r2SCAN shifted to the HSE06 gap with spin–orbit coupling predicts that Na2ZrI6 (space group R-3) has a long-wavelength limit of the optical refractive index n∞ of 2.17, an electronic dielectric constant of 4.71, a RI at 589 nm of 2.41, a static electronic birefringence of 0.026, a double refraction for 589 nm light of 0.064 and an optical absorption edge at 1 μm⁻¹ (direct transitions only) of 2.46 eV.
r²SCAN predicts that SrCoP (space group P213) has a distance between the nearest cobalt and phosphorus atoms of 2.19 Å and a distance between the nearest strontium and cobalt atoms of 2.89 Å.
r2SCAN+rVV10 gives CuSc5Te8 (space group F-43m) a distance between the nearest copper and tellurium atoms of 2.60 Å and a distance between the nearest scandium and tellurium atoms of 2.76 Å.
r2SCAN+rVV10 predicts that SbSe2Te3Y6 (space group C2/m) has an electron occupation of the 4d subshell per yttrium atom of 2.2, an electron occupation of the 5s subshell per antimony atom of 1.5, a band center ε_5s − EF of occupied Sb states of -10.24 eV, an electron occupation of the 5p subshell per antimony atom of 3.9, a band center ε_5p − EF of occupied Sb states of -3.23 eV and an electron occupation of the 5s subshell per tellurium atom of 1.6.
r²SCAN gives BaNiZn3 (space group Pm-3m) an ε′(633 nm) of 17 and an imaginary part of the dielectric function at 633 nm of 17.
r²SCAN gives La2Sn2Y (space group P4/mbm) an electronic DOS at the Fermi energy of 0.59 per eV per atom.
r²SCAN predicts that AcNb2O8Rb3 (space group P-3m1) has a convex hull distance ΔE_hull of 21 meV/atom, an atomization energy per atom of 5.75 eV per atom, a volumetric mass density of 4.59 g/cm^3 and a formation energy with SOC of -2.794 eV per atom.
r²SCAN gives AgSbOSe (space group P4/nmm) a volume per atom of 18.1 A^3/atom.
r²SCAN predicts that FeIn2NiRh4 (space group P4/mmm) has a zz component of the Fe electric-field-gradient tensor in its principal axis system of -0.50 ×10²¹ V/m², an EFG asymmetry (Fe) of 0.00, a zz component of the Ni electric-field-gradient tensor in its principal axis system of -7.10 ×10²¹ V/m², an EFG asymmetry (Ni) of 0.00, an abs(CQ) for Ni of 27.8 MHz and a maximum nickel nuclear quadrupole resonance (NQR) frequency of 13.9 MHz.
r²SCAN predicts that AlCuZn4 (space group Fmmm) has an optical absorption per unit volume of a small spherical particle in water between 400 and 700 nm of 7.8 μm²/μm³ and an optical absorption per unit volume of a small spherical particle in water between 700 and 1350 nm of 2.6 μm²/μm³.
r2SCAN+rVV10 predicts that Au2BiSb2 (space group R-3m) has a distance between the nearest gold and antimony atoms of 2.70 Å and a distance between the nearest gold and bismuth atoms of 3.07 Å.
r2SCAN with spin–orbit coupling predicts that Y3Fe6CoNi2 (space group R-3m) has a magnetic anisotropy constant K of -0.96 MJ/m³, a MCA energy of -0.12 meV per magnetic atom and a spin magnetization μ₀M of 1.00 T.